Calculated properties

compound & functional & interfacial energy [J m⁻²] \\
\hline
VAu2 on AlN(0001) & r²SCAN & 1.42 \\
GaAs(110)–HfSi interface & r²SCAN & 1.19 \\